First-principles data

PBEsol run on (110) PtNiZn₂ surface in Pmmm, No. 47, 6.4 Å slab finished: nearest-neighbor distance averaged over all atoms = 2.504 angstrom, extent of the slab's atomic coordinates along the surface normal = 4.442 angstrom, shortest interatomic contact = 2.414 angstrom
r²SCAN run on titanium orthosilicate (TiSiO₄) in C2/m, No. 12, neutral oxygen vacancy (next to 3 Si), 36-atom supercell finished: mean radial displacement of the defect's first coordination shell (positive outward) = 0.226 angstrom, maximum displacement of a host atom from its unrelaxed position = 1.123 angstrom
LDA run on orthorhombic perovskite barium titanate, +1% biaxial strain in the (001) plane finished: calculated maximum gap around the Fermi energy = 1.955 eV, calculated energy of the lowest unoccupied state relative to the highest occupied state = 1.955 eV; vs expt.: unstrained BaTiO3 (perovskite, P4mm): band gap 3.3 eV (approximate)
r²SCAN+rVV10 run on Mo₃ReTe₈ in Pmm2, No. 25 finished: electronic DOS in a window of about ±0.4 eV centered on the Fermi energy = 0.218 states/eV per atom